Simulation summary

Calculations on orthorhombic Sc-Pt-Sn compound Sc5Pt6Sn in Immm, orthorhombic with r²SCAN yield a R at λ = 450 nm of 31 %, a R at λ = 550 nm of 48 %, a R at λ = 633 nm of 60 % and a R at λ = 650 nm of 62 %.
With r²SCAN, we obtain for MgIrGa5 in P4/mmm a R at λ = 450 nm of 59 %, a R at λ = 550 nm of 65 %, a R at λ = 633 nm of 62 % and a R at λ = 650 nm of 61 %.
With r²SCAN, we obtain for U3Fe2C5 in I4/mmm a R at λ = 450 nm of 44 %, a R at λ = 550 nm of 48 %, a R at λ = 633 nm of 50 % and a R at λ = 650 nm of 51 %.
With r²SCAN, we obtain for tetragonal Ca-Ir-Ag compound Ca2IrAg in P4/mmm, tetragonal a R at λ = 450 nm of 56 %, a R at λ = 550 nm of 67 %, a R at λ = 633 nm of 73 % and a R at λ = 650 nm of 74 %.
With r²SCAN, we obtain for tetragonal La-Rh-Pt-Ga compound LaRhPtGa2 in P4/nmm, tetragonal a R at λ = 450 nm of 51 %, a R at λ = 550 nm of 52 %, a R at λ = 633 nm of 54 % and a R at λ = 650 nm of 55 %.
Calculations on tetragonal Ni-Ga-Al compound Ni5GaAl4 in P4/mmm, tetragonal with r²SCAN yield a R at λ = 450 nm of 47 %, a R at λ = 550 nm of 37 %, a R at λ = 633 nm of 31 % and a R at λ = 650 nm of 33 %.
Calculations on rhombohedral silver indium tin selenide (AgIn4SnSe8) in R3m, rhombohedral with r2SCAN+rVV10 yield a R at λ = 450 nm of 32 %, a R at λ = 550 nm of 29 %, a R at λ = 633 nm of 26 % and a R at λ = 650 nm of 26 %.
Calculations on hexagonal strontium palladium gold antimonide (Sr2PdAuSb2) in P-6m2, hexagonal with r2SCAN+rVV10 yield a R at λ = 450 nm of 39 %, a R at λ = 550 nm of 43 %, a R at λ = 633 nm of 39 % and a R at λ = 650 nm of 38 %.
With r²SCAN, we obtain for monoclinic Zr8C3N4 in C2/m, monoclinic a R at λ = 450 nm of 38 %, a R at λ = 550 nm of 53 %, a R at λ = 633 nm of 53 % and a R at λ = 650 nm of 54 %.
Calculations on tetragonal Rh5Y2B2Sb in P4/mbm, tetragonal with r²SCAN yield a R at λ = 450 nm of 48 %, a R at λ = 550 nm of 48 %, a R at λ = 633 nm of 46 % and a R at λ = 650 nm of 46 %.
Calculations on Mg4PdAg2 in R-3m with r²SCAN yield a R at λ = 450 nm of 62 %, a R at λ = 550 nm of 75 %, a R at λ = 633 nm of 83 % and a R at λ = 650 nm of 83 %.
Calculations on monoclinic iridium telluride (IrTe5) in C2/m, monoclinic with r2SCAN+rVV10 yield a R at λ = 450 nm of 57 %, a R at λ = 550 nm of 62 %, a R at λ = 633 nm of 62 % and a R at λ = 650 nm of 62 %.
Calculations on Sr2YRh4Sn3 in P-4m2 with r²SCAN yield a R at λ = 450 nm of 49 %, a R at λ = 550 nm of 51 %, a R at λ = 633 nm of 48 % and a R at λ = 650 nm of 48 %.
With r²SCAN, we obtain for Ca3Ir3Zn in Cmcm a R at λ = 450 nm of 46 %, a R at λ = 550 nm of 49 %, a R at λ = 633 nm of 49 % and a R at λ = 650 nm of 49 %.
Calculations on monoclinic La6C2O3N in C2/m, monoclinic with r²SCAN yield a R at λ = 450 nm of 19 %, a R at λ = 550 nm of 21 %, a R at λ = 633 nm of 21 % and a R at λ = 650 nm of 21 %.
Calculations on orthorhombic Ba4AsOTe in Cmcm, orthorhombic with r2SCAN+rVV10 yield a R at λ = 450 nm of 27 %, a R at λ = 550 nm of 25 %, a R at λ = 633 nm of 18 % and a R at λ = 650 nm of 17 %.
With r²SCAN, we obtain for Mg3Pd12Sb in P4/mmm a R at λ = 450 nm of 61 %, a R at λ = 550 nm of 60 %, a R at λ = 633 nm of 60 % and a R at λ = 650 nm of 60 %.
With r²SCAN, we obtain for cubic Zr-Ni-Pt-Zn compound ZrNiPtZn in F-43m, cubic a R at λ = 450 nm of 45 %, a R at λ = 550 nm of 40 %, a R at λ = 633 nm of 40 % and a R at λ = 650 nm of 42 %.
With r²SCAN, we obtain for tetragonal Y-Pd-Al compound Y3Pd12Al in P4/mmm, tetragonal a R at λ = 450 nm of 56 %, a R at λ = 550 nm of 52 %, a R at λ = 633 nm of 49 % and a R at λ = 650 nm of 48 %.
Calculations on SrZn2Ge2 in I4/mmm with r²SCAN yield a R at λ = 450 nm of 57 %, a R at λ = 550 nm of 51 %, a R at λ = 633 nm of 53 % and a R at λ = 650 nm of 53 %.
With r²SCAN, we obtain for SrLaPt2P2 in P63/mmc a R at λ = 450 nm of 32 %, a R at λ = 550 nm of 36 %, a R at λ = 633 nm of 41 % and a R at λ = 650 nm of 44 %.
With r²SCAN, we obtain for monoclinic La-Ru-Zn compound La2Ru2Zn3 in C2/m, monoclinic a R at λ = 450 nm of 52 %, a R at λ = 550 nm of 50 %, a R at λ = 633 nm of 52 % and a R at λ = 650 nm of 52 %.
Calculations on tetragonal Sc-Zn compound Sc4Zn in I4/mmm, tetragonal with r²SCAN yield a R at λ = 450 nm of 45 %, a R at λ = 550 nm of 46 %, a R at λ = 633 nm of 47 % and a R at λ = 650 nm of 47 %.
Calculations on orthorhombic Pd-Cu-Au-Ga compound PdCuAuGa in Pmmm, orthorhombic with r²SCAN yield a R at λ = 450 nm of 51 %, a R at λ = 550 nm of 56 %, a R at λ = 633 nm of 56 % and a R at λ = 650 nm of 56 %.